r2SCAN ΔSCF on HSE06 geometries gives an O atom (bonded to 4 Zr at 2.06 to 2.38 Å; 3.3 Å from the defect's centre; 2.6 Å into the amorphous ZrO2 from the interface) at interstitial H (charge +1; 2.4 Å into the amorphous ZrO2 from the interface) in a stack of amorphous ZrO2 on amorphous Al2O3 (remark: atoms' shifts narrowly missed their lab check; one small model of the interface) a core-level O 1s binding-energy shift (relative to the same atom without the defect) of 0.35 eV. PBEsol ΔSCF on r2SCAN+rVV10 geometries gives a surface Si atom (bonded to 3 Si, and to Cl and W of the adsorbate; 0.6 Å below the adsorbate-free surface's top heavy atom; one of 2 alike) beside reacted WCl5 (split into Cl3W (on Si) and 2 × Cl (on Si)) on clean (100) surface of silicon with p(2×2) ordering of buckled dimers (adsorbed at an areal density of 0.85/nm²) (remark: its lab check passed, but had no case like this; other products may be lower) a core-level Si 2p3/2 binding energy (from the vacuum level of the adsorbate-free surface, calibrated to one measured line) of 105.15 eV and a core-level Si 2p3/2 binding-energy shift (relative to the substrate's own line) of 0.81 eV. PBE0-D3(BJ)/SMD//B3LYP-D4 gives the aqueous cleavage of the Ge-Ge bond of GeH-Ge at a corner of a ten-atom cage cut from germanium and capped with H, as on a (111) face (a cluster model of germanium) by F⁻ (extra explicit H2O: 3, etchant: 1 mol/L, pathway: direct, no adduct) (remark: this method missed its lab check; no saddle was found, so a constrained structure stands in for it) a Gibbs energy of the first transition state relative to the separated reactants (Ge-F forms and Ge-Ge breaks, 25 °C) of 157.0 kJ/mol. hybrid DFT (HSE06) predicts that interstitial oxygen near the interface between SiO2 and Si(110) (3.2 Å into the amorphous SiO2 from interface 1, bonded to 2 Si at charge 0, bonded to 1 H + 1 Si at charge -2) (remark: one site in one model; shallow levels aren't counted) has a stable charge across the gap of Si of 0.00 e. DD-PBE0 on HSE06 geometries gives a Si–C defect pair (Si_{C}–C_{i}) in 4H-SiC (4H polytype, charge +1, spin 1/2, on the quasi-cubic site of C, about Cs symmetry, nucleus: Si with 4 C at 1.85 to 1.88 Å, 2.76 Å from the atom with the most spin, mean of 2 alike) (remark: this charge is never the stable one) a net spin on the atom (in its Voronoi cell) of 0.040 electrons. hybrid DFT (HSE06) gives Ni on Si's site in Si2N2O (Cmc21) (charge -1, spin 3/2, about C1 symmetry, nucleus: Si with 1 O at 1.59 Å and 3 N at 1.73 to 1.74 Å, 3.15 Å from the atom with the most spin) (remark: the isotropic part lacks core polarization) a principal ²⁹Si hyperfine value (smallest in size) of -3.64 MHz, a principal ²⁹Si hyperfine value (middle in size) of -3.75 MHz and a principal ²⁹Si hyperfine value (largest in size) of -6.71 MHz. HISS predicts that interstitial O near the interface of amorphous HfO2 on amorphous Al2O3 (0.3 Å into the amorphous Al2O3 from interface 2, bonded to 2 Al + 1 Hf at charge 0, bonded to 2 Al + 1 Hf at charge -2) (remark: one site in one model; shallow levels aren't counted; includes a wider rearrangement of the stack; the defect moves or rebonds away from this site) has a stable charge with the Fermi level at the VBM of amorphous HfO2 of 0.00 e and a stable charge with the Fermi level at the CBM of amorphous HfO2 of -2 e. DD-RSH-CAM gives a P interstitial (P_{i}) in ordered Mg0.25Zn0.75Se (P-43m) (chemically ordered alloy) (remark: a lower state may be missing; a charge may not be stable; this method missed its lab check) a transition level above valence band (+1/0) of 1.98 eV, a transition level below conduction band (+1/0) of 1.39 eV, a transition level above valence band (0/-1) of 2.04 eV and a transition level below conduction band (0/-1) of 1.33 eV. PBEsol on rescaled r2SCAN geometries predicts that a free-standing 1.78 nm thick (10-10) film of Ti (P63/mmc) (14 atomic layers, both faces Ti-terminated and cut 0.85 Å above the next layer) (remark: functionals differ widely on its moments) has a density of states at the Fermi level of 1.20 states/(eV atom). r2SCAN+rVV10 predicts that the reaction Zr-O + NH3 → Zr-NH2 + H-O of one molecule with one Zr-O bond in Zr2Al2O7 (amorphous) (at one 2.03 Å bond picked for a low transition state and for a low product, with the attacked Zr bonded to 7 O, and the leaving O to 1 Al and 2 Zr at angles of 104° and 129° to the bond, with the molecule beside it, before it reacts) (remark: a learned potential made the glass; other bonds change too) has a Bader charge of the attacked Zr of 2.66 e, a Bader charge of the leaving O of -1.45 e, a Bader charge of the molecule's N of -1.41 e and a Bader charge of the transferred H of 0.45 e. DD-PBE0 on HSE06 geometries predicts that a Nb-for-Zr substitution (Nb_{Zr}) in baddeleyite (ZrO2) (charge -1, spin 1, about C1 symmetry, nucleus: O with 3 Zr at 2.13 to 2.24 Å and 1 Nb at 2.21 Å, 2.21 Å from the atom with the most spin) has an isotropic ¹⁷O hyperfine coupling a of 0.58 MHz, an axial ¹⁷O hyperfine coupling b (A∥ = a + 2b) of -2.27 MHz, a quadrupole coupling eQVzz/h of ¹⁷O of -0.93 MHz and a net spin on the atom (in its Voronoi cell) of 0.059 electrons. hybrid DFT (HSE06) gives a near-interface V_C for SiO2 on polar-face 4H-SiC (model 3) (site bound to 4 Si in 4H-SiC, 6.4 Å from interface 1, where its (0001) silicon face meets SiO2) (remark: one site in one model; this method missed its lab check) a transition level above valence band of 4H-SiC (-1/-2) of 2.83 eV, a transition level below conduction band of 4H-SiC (-1/-2) of 0.30 eV, a transition level above valence band of amorphous SiO2 (-1/-2) of 5.27 eV and a transition level below conduction band of amorphous SiO2 (-1/-2) of 2.21 eV.